Simulation summary

crystal & space group & method & remark & gap slope with pressure [meV/GPa] & theoretical gap slope with log volume [eV] & theoretical least direct gap slope with log volume [eV] & hydrostatic bulk modulus [GPa] \\
\hline
(C4H6O2N2)(C2H2O4)·2H2O & P-1 & r²SCAN+rVV10 & - & 33.6 & -0.57 & -0.32 & 16.9 \\
AlNOZn & Pmc2₁ & r2SCAN & - & 26.3 & -4.53 & -4.87 & 172 \\
CsHoCdTe3 & Cmcm & r²SCAN+rVV10 & 4f levels left out & -97.3 & 2.04 & 0.96 & 21.0 \\
Cu₂HfS₄Zn & I-42m & r2SCAN & - & 17.0 & -1.37 & -1.37 & 80.5 \\